First-principles data

the aqueous reaction of water with the In2O3 model cluster In(OH)2(H2O)-OIn(OH)2(H2O) that breaks the In–O bond (3 extra explicit H2O, pure water, hydrolysis reaction) was studied in LC-ωPBE-D3(BJ)/SMD//B3LYP-D4 (remark: this method missed its lab check; the metal has fewer neighbors than in many solids, so may react far more easily than its film; the metal may hold too few waters; ωB97M-V's barriers on metals are below measured ones; forms with a further bridge, which can be much lower, were left out), where its Gibbs free energy of activation ΔG‡ at 25 °C for the greatest climb from the reactants or any previously reached minimum equals 39.6 kJ mol⁻¹ and its base-10 logarithm of the per-bond Eyring rate (s⁻¹) in neat water at 25 °C equals 5.9. Within ωB97M-V/C-PCM//B3LYP-D4, Si-H bond cleavage in Si(SiH3)(OH)2-H (Si cluster model) by aqueous HF (plus 3 explicit H2O, etchant conc. 1 M, proceeding associatively) (remark: this method missed its lab check) is found to have a Gibbs free energy of activation ΔG‡ at 25 °C for the greatest climb from the reactants or any previously reached minimum of 66.1 kJ mol⁻¹ and a common logarithm of the transition-state theory (TST) rate per bond per second in 1 molar etchant at 25 °C of 1.2. the cleavage of the Si–O bond by aqueous HF2⁻ in the Si(OH)3-OSiF3 cluster model of SiO2 (plus 3 explicit H2O, etchant conc. 1 M, proceeding associatively) was studied in ωB97M-V/SMD//B3LYP-D4 (remark: this method missed its lab check), where its Gibbs free energy of activation ΔG‡ at 25 °C for the greatest climb from the reactants or any previously reached minimum equals 27.5 kJ mol⁻¹, its common logarithm of the transition-state theory (TST) rate per bond per second in 1 molar etchant at 25 °C equals 8.0 and its log10 of the dilute-limit bimolecular TST rate constant per bond in M⁻¹ s⁻¹ at 25 °C equals 8.0. Within ωB97M-V/C-PCM//B3LYP-D4, the aqueous cleavage of the Si-C bond of SiF3-CH2SiH3 (a cluster model of SiC or SiCO) by water (3 further explicit waters, in pure water, associative path) (remark: this method missed its lab check) is found to have a Gibbs free energy of activation ΔG‡ at 25 °C for the greatest climb from the reactants or any previously reached minimum of 157.9 kJ mol⁻¹ and a base-10 logarithm of the per-bond Eyring rate (s⁻¹) in neat water at 25 °C of -14.9. Within r2SCAN-D4/SMD//B3LYP-D4, the aqueous cleavage of the Si-O bond of Si(OSiH3)(OH)2-OSiH3 (a cluster model of SiO2) by water (helped by H3PO4) (3 further explicit waters, etchant at 1 mol/L, associative path) (remark: this method missed its lab check) is found to have a Gibbs free energy of activation ΔG‡ at 25 °C for the greatest climb from the reactants or any previously reached minimum of 72.6 kJ mol⁻¹ and a common logarithm of the transition-state theory (TST) rate per bond per second in 1 molar etchant at 25 °C of 0.1. Within ωB97M-V/SMD//B3LYP-D4, the aqueous cleavage of the Si-N bond of Si(NH2)3-N(SiH3)2 (a cluster model of silicon nitride) by HO2⁻ (keeping its O-O bond) (plus 3 explicit H2O, etchant conc. 1 M, proceeding associatively) (remark: this method missed its lab check; ωB97M-V's Si-N barriers are far below those from measured etch rates) is found to have a Gibbs free energy of activation ΔG‡ at 25 °C for the greatest climb from the reactants or any previously reached minimum of 72.8 kJ mol⁻¹, a common logarithm of the transition-state theory (TST) rate per bond per second in 1 molar etchant at 25 °C of 0.0 and a log10 of the dilute-limit bimolecular TST rate constant per bond in M⁻¹ s⁻¹ at 25 °C of 0.0. Within r2SCAN-D4/SMD//B3LYP-D4, the aqueous reaction of water with the SiGe model cluster SiH(GeH3)F-GeH3 that breaks the Si–Ge bond (associative reaction in pure water with 3 more waters included explicitly) (remark: this method missed its lab check; ωB97M-V's barriers for Ge and SiGe are far above those from measured etch rates) is found to have a Gibbs free energy of activation ΔG‡ at 25 °C for the greatest climb from the reactants or any previously reached minimum of 68.7 kJ mol⁻¹ and a base-10 logarithm of the per-bond Eyring rate (s⁻¹) in neat water at 25 °C of 0.8. the cleavage of the Si–O bond in the Sn silicate model cluster Si(OH)3-OSn(OH)3 by aqueous H3PO4 (3 additional explicit H₂O, etchant at 1 mol L⁻¹, alternative pathway (associative) rather than the lowest found) was studied in LC-ωPBE-D3(BJ)/SMD//B3LYP-D4 (remark: this method missed its lab check; the metal has fewer neighbors than in many solids, so may react far more easily than its film; the metal may hold too few waters; forms with a further bridge, which can be much lower, were left out), where its Gibbs free energy of activation ΔG‡ at 25 °C for the greatest climb from the reactants or any previously reached minimum equals 50.7 kJ mol⁻¹.